Calculated properties

compound	symmetry	case	method	remark	result
chalcopyrite CuTlSe2	-	(110)-oriented surface, slab: large	RPBE	relaxed again to a volume 9% larger than its try's	RPBE ΔE_ads(*O) 1.94 eV
GaMn2C MAX phase	-	(0001)-oriented surface, slab: large	RPBE	-	RPBE ΔE_ads(*O) -0.725 eV
rhombohedral Mo3Te4	R-3	(10-11)-oriented surface	RPBE	-	RPBE ΔE_ads(*O) 0.55 eV; RPBE ΔE_ads(*C) 3.71 eV; RPBE adsorption energy difference E_ads(C) − E_ads(O) 3.16 eV
CaMgPd	Pnma	(101) surface	RPBE	-	RPBE ΔE_ads(*O) -1.96 eV; DFT-RPBE CO adsorption energy -0.87 eV; relative adsorption energy Ead(O) − Ead(CO) at the RPBE level -1.09 eV
tetragonal Pt3Fe5	P4/mmm	(104)-oriented surface, slab: large	RPBE	-	RPBE ΔE_ads(*O) -0.772 eV
rhombohedral InCdSbTe	R3m	(11-20)-oriented surface	RPBE	relaxed again to a volume 10% larger than its try's	RPBE ΔE_ads(*O) 1.23 eV; DFT-RPBE CO adsorption energy -0.04 eV; relative adsorption energy Ead(O) − Ead(CO) at the RPBE level 1.27 eV
tetragonal Rh2YGe2	I4/mmm	(001)-oriented surface	RPBE	-	RPBE ΔE_ads(*O) -1.20 eV; RPBE ΔE_ads(*N) -0.38 eV; RPBE adsorption energy difference E_ads(N) − E_ads(O) 0.82 eV
monoclinic In3CuSr2	Cm	(20-1)-oriented surface	RPBE	relaxed again to a volume 9% larger than its try's	RPBE ΔE_ads(*O) -0.71 eV
hexagonal NbAs (niobium arsenide)	P-6m2	(10-10)-oriented surface, slab: large	RPBE	-	RPBE ΔE_ads(*O) -2.231 eV
LaAl12	I4/mmm	(100) surface, slab: large	RPBE	-	RPBE ΔE_ads(*O) -1.609 eV
FeCoSi2	P21	(100) surface	RPBE	-	RPBE ΔE_ads(*O) -0.162 eV
alpha-molybdenum diboride	P6/mmm	(10-11)-oriented surface	RPBE	-	RPBE ΔE_ads(*O) -0.37 eV; RPBE ΔE_ads(*C) 2.72 eV; RPBE adsorption energy difference E_ads(C) − E_ads(O) 3.09 eV